DFT results

Q: What does RPBE on rescaled rev-vdW-DF2 geometries give for Pt in place of one Si atom 2.3 Å below the Mo/Si-terminated tetragonal MoSi2(110) surface (remark: the same calculation in rev-vdW-DF2 missed its lab check on pure metals)?
A: The formation energy of substitutional Pt on the Si site (referenced to the elemental solids) is 1.91 eV and the E_segr from a like site at 4.5 Å depth to this site (negative if exothermic) is -0.28 eV.